With r2SCAN+rVV10//rev-vdW-DF2, we obtain for the reaction Ru(cymene)(tmm)* → Ru(tmm)* + cymene* on Ru(0001) precovered with 5.0 H per nm² (1.59 nm² cell, cymene: p-cymene, tmm: trimethylenemethane) (remark: the same calculation in rev-vdW-DF2 missed its lab check on clean surfaces' barriers; the search may have missed a lower arrangement of the layer; any barrier to entering the layer is left out; the saddle is mainly another motion than the bond's breaking) a transition-state level on the energy profile, with the gas-phase reactant as zero of -1.21 eV.
Calculations on MoO2F2* → MoO2F* + F* on Mo(110) precovered with 10.7 CO/nm² (in-plane cell area 1.12 nm²) with r2SCAN+rVV10//rev-vdW-DF2 (remark: the same calculation in rev-vdW-DF2 missed its lab check on clean surfaces' barriers; the barrier may be too high, as the path starts above the reactants' lowest state; the layer rearranges into a higher form than its reference, and a lower one may exist; any barrier to entering the layer is left out) yield a transition-state level on the energy profile, with the gas-phase reactant as zero of -1.66 eV.
With RPBE//rev-vdW-DF2, we obtain for the reaction CH3CH2OH* → CH2CH2OH* + H* on Rh(111) precovered with 1.3 hfac per nm² (1.57 nm² cell, hfac: hexafluoroacetylacetonate) (remark: any barrier to entering the layer is left out) a transition-state level on the energy profile, with the gas-phase reactant as zero of 0.71 eV.